Computed values

Within r²SCAN, quasi-harmonic to first order, ThCo2Ni3 (#65) is found to have an average linear CTE at 300 K (r2SCAN) of 13.2 ppm/K, a linear thermal expansivity α averaged from 300 K to 1000 K using the r2SCAN meta-GGA of 13.8 ppm/K, a thermodynamic Gruneisen parameter γth at T = 300 K from the r2SCAN meta-GGA of 2.21 and a constant-volume thermal pressure coefficient at 300 K from the r2SCAN functional of 6.31 MPa/K.